compound  space group  theory  remark  ΔH_mix relative to Sc6GaTe2 (P-62m) and Zr6GaTe2 (P-62m) [meV atom⁻¹]
Zr4Sc2GaTe2  Amm2  PBE  doubtful: it includes the strain energy of another functional's geometry  -18.99